Simulation summary

Sr3Sn4S5 (R-3m) / r²SCAN+rVV10 / ΔH_f -1.3 eV per atom
AlGaGe₂Si₄Te₂ (R3̄m, No. 166) / DFT-HSE06 / theoretical band-gap energy 1.2 eV
Ba₂C₁₂HF (P3m1, No. 156) / DFT-r2SCAN / bulk elastic modulus 111 GPa
Ba2Ta5Nb9WO32 (P1) / DFT-r2SCAN / mass density 7.19 g cm⁻³ / energy relative to competing phases 25 meV atom⁻¹ / E_coh 7.00 eV per atom
AlN₃V₂ (R3̄m, No. 166) / DFT-r2SCAN / theoretical band-gap energy 0.0 eV
BiCs₃Te₃ (P2₁3, No. 198), (2 2 1) surface plane / r²SCAN+rVV10 (remark: perhaps lowered by a distortion) / surface energy γ 0.3 J m-2
AsSn₃Te₂ (P3̄m1, No. 164) / r²SCAN+rVV10 / transport spin polarization (negative if minority spins dominate) 0.00 % / rms electron velocity at the Fermi level 7.63 10⁵ m/s / smallest unscreened plasma frequency for any polarisation direction 4.48 eV / product of bulk resistivity and electron mean free path 18.8 10⁻¹⁶ Ω m² / minimum ρλ over the transport axes 18.2 10⁻¹⁶ Ω m² / (ρλ)_max (worst axis) 20.4 10⁻¹⁶ Ω m²
AlIn₃Se₁₀Ti₂ (P1, No. 1) / r²SCAN+rVV10 / magnetic moment 0.0 μB per atom